Simulation summary

amorphous indium gallium zinc oxide with an atomic ratio of In:Ga:Zn = 3:2:1, Ga atom (bonded to 4 O; 2.74 Å from the defect) at interstitial H (charge -1; as H on metal; nearest metals In at 1.8 Å, Zn at 2.1 Å, Ga at 2.7 Å, Zn at 3.1 Å and Ga at 3.5 Å) by r²SCAN (remark: not checked against measurements; a learned potential made the glass; usually not the lowest form at this charge; without the cell's charged background, about 0.2 eV higher per unit of positive charge; with the core hole its sign may differ) -> Ga 1s binding energy shift in the initial-state approximation, relative to the Ga mean in the pristine film -0.27 eV, initial-state chemical shift of the Ga 1s XPS binding energy from the same atom's defect-free value -0.24 eV
amorphous In-Ga-O with In:Ga = 1:5, Ga atom (bonded to 4 O; 3.84 Å from the defect) at an O vacancy (charge +2; the missing O was bonded to 1 In and 2 Ga; nearest metals Ga at 2.1 Å, Ga at 2.4 Å, In at 2.5 Å, Ga at 3.6 Å and Ga at 3.6 Å) by r²SCAN (remark: not checked against measurements; a learned potential made the glass; includes a lasting rearrangement of the glass; without the cell's charged background, about 0.2 eV higher per unit of positive charge; with the core hole its sign may differ) -> Ga 1s binding energy shift in the initial-state approximation, relative to the Ga mean in the pristine film 0.09 eV, initial-state chemical shift of the Ga 1s XPS binding energy from the same atom's defect-free value -0.01 eV
non-crystalline InGaZnO4, Ga atom (bonded to 4 O; 2.92 Å from the defect) at an O vacancy (charge +2; the missing O was bonded to 2 Ga and 1 Zn; nearest metals Zn at 2.1 Å, Ga at 2.4 Å, Zn at 2.9 Å, Ga at 2.9 Å and In at 3.1 Å) by r²SCAN (remark: not checked against measurements; a learned potential made the glass; without the cell's charged background, about 0.2 eV higher per unit of positive charge; with the core hole its sign may differ) -> Ga 1s binding energy shift in the initial-state approximation, relative to the Ga mean in the pristine film 0.35 eV, initial-state chemical shift of the Ga 1s XPS binding energy from the same atom's defect-free value 0.45 eV
non-crystalline Ga2O3, Ga atom (bonded to 5 O; 2.42 Å from the defect) at an O vacancy (charge +2; the missing O was bonded to 3 Ga; nearest metals Ga at 1.8 Å, Ga at 2.1 Å, Ga at 2.4 Å, Ga at 2.8 Å and Ga at 3.3 Å) by r²SCAN (remark: not checked against measurements; a learned potential made the glass; the structure isn't a minimum in HSE06; includes a lasting rearrangement of the glass; without the cell's charged background, about 0.2 eV higher per unit of positive charge; with the core hole its sign may differ) -> Ga 1s binding energy shift in the initial-state approximation, relative to the Ga mean in the pristine film 0.24 eV, initial-state chemical shift of the Ga 1s XPS binding energy from the same atom's defect-free value 0.03 eV
amorphous indium gallium zinc oxide with an atomic ratio of In:Ga:Zn = 1:4:1, Ga atom (bonded to 4 O; 3.87 Å from the defect) at an O vacancy holding two H (charge +2; as one H on metal and a hydroxyl; the missing O was bonded to 2 Ga and 1 Zn; nearest metals Ga at 1.9 Å, Ga at 2.2 Å, Zn at 2.6 Å, Ga at 3.0 Å and Ga at 3.6 Å) by r²SCAN (remark: not checked against measurements; a learned potential made the glass; without the cell's charged background, about 0.2 eV higher per unit of positive charge; with the core hole its sign may differ) -> Ga 1s binding energy shift in the initial-state approximation, relative to the Ga mean in the pristine film 0.14 eV, initial-state chemical shift of the Ga 1s XPS binding energy from the same atom's defect-free value 0.00 eV
amorphous indium gallium zinc oxide with an atomic ratio of In:Ga:Zn = 3:1:1, Ga atom (bonded to 4 O; to 5 O without the defect; 3.98 Å from the defect) at interstitial H (charge -1; as H on metal; nearest metals Ga at 1.8 Å, In at 1.9 Å, Zn at 3.0 Å, In at 3.4 Å and In at 3.4 Å) by r²SCAN (remark: not checked against measurements; a learned potential made the glass; usually not the lowest form at this charge; without the cell's charged background, about 0.2 eV higher per unit of positive charge; with the core hole its sign may differ) -> Ga 1s binding energy shift in the initial-state approximation, relative to the Ga mean in the pristine film -0.21 eV, initial-state chemical shift of the Ga 1s XPS binding energy from the same atom's defect-free value -0.25 eV
amorphous In-Ga-O with In:Ga = 1:1, Ga atom (bonded to 4 O; 3.65 Å from the defect) at interstitial H (charge +1; as a hydroxyl; nearest metals Ga at 2.5 Å, In at 2.6 Å, Ga at 2.6 Å, Ga at 2.7 Å and In at 2.8 Å) by r²SCAN (remark: not checked against measurements; a learned potential made the glass; includes a lasting rearrangement of the glass; without the cell's charged background, about 0.2 eV higher per unit of positive charge; with the core hole its sign may differ) -> Ga 1s binding energy shift in the initial-state approximation, relative to the Ga mean in the pristine film 0.30 eV, initial-state chemical shift of the Ga 1s XPS binding energy from the same atom's defect-free value -0.09 eV
amorphous Ga-Zn oxide (Ga:Zn = 2:1), Ga atom (bonded to 5 O; 2.49 Å from the defect) at interstitial H (charge -1; as H on metal; nearest metals Ga at 1.5 Å, Zn at 2.4 Å, Ga at 2.5 Å, Ga at 2.9 Å and Ga at 3.3 Å) by r²SCAN (remark: not checked against measurements; a learned potential made the glass; usually not the lowest form at this charge; without the cell's charged background, about 0.2 eV higher per unit of positive charge; with the core hole its sign may differ) -> Ga 1s binding energy shift in the initial-state approximation, relative to the Ga mean in the pristine film -0.11 eV, initial-state chemical shift of the Ga 1s XPS binding energy from the same atom's defect-free value 0.13 eV
amorphous Ga-Zn-O with Ga:Zn = 1:2, Ga atom (bonded to 4 O; 3.94 Å from the defect) at interstitial H (charge -1; as H on metal; nearest metals Zn at 1.7 Å, Zn at 1.8 Å, Zn at 2.7 Å, Zn at 3.0 Å and Zn at 3.3 Å) by r²SCAN (remark: not checked against measurements; a learned potential made the glass; usually not the lowest form at this charge; includes a lasting rearrangement of the glass; without the cell's charged background, about 0.2 eV higher per unit of positive charge; with the core hole its sign may differ) -> Ga 1s binding energy shift in the initial-state approximation, relative to the Ga mean in the pristine film -0.22 eV, initial-state chemical shift of the Ga 1s XPS binding energy from the same atom's defect-free value -0.04 eV